Computed values

compound, symmetry, system, method, remark, result
NiTiO3, R32, "-4.5% biaxial strain in the (0001) plane, other dimensions held", PBEsol+DMFT, not the ground state, largest lasting moment of a d shell in the paramagnet 1.804 μB; largest instantaneous moment of a d shell 1.865 μB
MnRhNiGa, Pmmm, -, PBEsol+DMFT, -, largest lasting moment of a d shell in the paramagnet 3.705 μB; largest instantaneous moment of a d shell 3.835 μB
β-Cr2N, -, "ε_[1-100] = +2%, uniaxial", PBEsol+DMFT, -, largest lasting moment of a d shell in the paramagnet 0.513 μB; largest instantaneous moment of a d shell 2.090 μB; mass enhancement of the quasiparticles 1.583
FeCo3Pt3, R3m, on the lattice of FeCo3Ni3, PBEsol+DMFT, -, largest lasting moment of a d shell in the paramagnet 0.754 μB; largest instantaneous moment of a d shell 1.955 μB; mass enhancement of the quasiparticles 1.715
1T-NbS2, -, -, PBEsol+DMFT, -, largest lasting moment of a d shell in the paramagnet 0.157 μB; largest instantaneous moment of a d shell 1.674 μB; mass enhancement of the quasiparticles 1.113
PdPtBi2O8, "P2/m, no. 10", -, PBEsol+DMFT, -, largest lasting moment of a d shell in the paramagnet 0.223 μB; largest instantaneous moment of a d shell 1.146 μB; mass enhancement of the quasiparticles 1.121
Co2Pd2Cu, "I4mm, no. 107", -, PBEsol+DMFT, -, largest lasting moment of a d shell in the paramagnet 1.329 μB; largest instantaneous moment of a d shell 1.797 μB; mass enhancement of the quasiparticles 3.294
CoPd4Sn5, "P4/mmm, no. 123", -, PBEsol+DMFT, -, largest lasting moment of a d shell in the paramagnet 0.332 μB; largest instantaneous moment of a d shell 1.360 μB; mass enhancement of the quasiparticles 1.230
RuPd3Ge2Si2, "P4mm, no. 99", "biaxial ε∥ = +0.75%, (001) plane", PBEsol+DMFT, -, largest lasting moment of a d shell in the paramagnet 0.370 μB; largest instantaneous moment of a d shell 1.467 μB; mass enhancement of the quasiparticles 1.575
HfMoSn2S8, "C2/m, no. 12", "biaxial ε∥ = +0.8%, (001) plane", PBEsol+DMFT, -, largest lasting moment of a d shell in the paramagnet 1.196 μB; largest instantaneous moment of a d shell 2.052 μB
WV2S6, "C2/m, no. 12", -, PBEsol+DMFT, -, largest lasting moment of a d shell in the paramagnet 0.228 μB; largest instantaneous moment of a d shell 1.798 μB; mass enhancement of the quasiparticles 1.190
Ca2Ni3As, "R-3m, no. 166", -, PBEsol+DMFT, -, largest lasting moment of a d shell in the paramagnet 0.074 μB; largest instantaneous moment of a d shell 0.938 μB; mass enhancement of the quasiparticles 1.261
Co2AlGe, "Fm-3m, no. 225", -, PBEsol+DMFT, -, largest lasting moment of a d shell in the paramagnet 0.332 μB; largest instantaneous moment of a d shell 1.342 μB; mass enhancement of the quasiparticles 1.649
Pt5Ni2, "I4/mmm, no. 139", "ε_[110] = +1.5%, uniaxial", PBEsol+DMFT, -, largest lasting moment of a d shell in the paramagnet 0.347 μB; largest instantaneous moment of a d shell 1.041 μB; mass enhancement of the quasiparticles 1.411
MnPtCo3Ni3, Amm2, -, PBEsol+DMFT, -, largest lasting moment of a d shell in the paramagnet 3.272 μB; largest instantaneous moment of a d shell 3.500 μB
VRu2MoN4, "P-3m1, no. 164", -, PBEsol+DMFT, -, largest lasting moment of a d shell in the paramagnet 0.369 μB; largest instantaneous moment of a d shell 1.713 μB; mass enhancement of the quasiparticles 1.284
ZrV2Se4, Cm, -, PBEsol+DMFT, -, largest lasting moment of a d shell in the paramagnet 2.883 μB; largest instantaneous moment of a d shell 3.059 μB
CrFe5Ni, "R3m, no. 160", -, PBEsol+DMFT, -, largest lasting moment of a d shell in the paramagnet 1.182 μB; largest instantaneous moment of a d shell 2.115 μB; mass enhancement of the quasiparticles 2.116
Cr3Al4, "I4/mmm, no. 139", "biaxial ε∥ = -2.4%, (001) plane", PBEsol+DMFT, -, largest lasting moment of a d shell in the paramagnet 1.839 μB; largest instantaneous moment of a d shell 2.575 μB
PbCoC2O6, "R-3m, no. 166", -, PBEsol+DMFT, -, largest lasting moment of a d shell in the paramagnet 2.846 μB; largest instantaneous moment of a d shell 2.874 μB
NbCo3, I4/mmm, -, PBEsol+DMFT, -, largest lasting moment of a d shell in the paramagnet 0.434 μB; largest instantaneous moment of a d shell 1.727 μB; mass enhancement of the quasiparticles 1.648
Ti3Co5, Cmmm, -0.5% uniaxial strain along [001], PBEsol+DMFT, -, largest lasting moment of a d shell in the paramagnet 0.309 μB; largest instantaneous moment of a d shell 1.615 μB; mass enhancement of the quasiparticles 1.489
OsNi12Ga3, "P4/mmm, no. 123", -, PBEsol+DMFT, -, largest lasting moment of a d shell in the paramagnet 0.166 μB; largest instantaneous moment of a d shell 1.048 μB; mass enhancement of the quasiparticles 1.554
Fe5Pt3, "I-4m2, no. 119", under an applied pressure of 1.5 GPa, PBEsol+DMFT, -, largest lasting moment of a d shell in the paramagnet 2.405 μB; largest instantaneous moment of a d shell 2.697 μB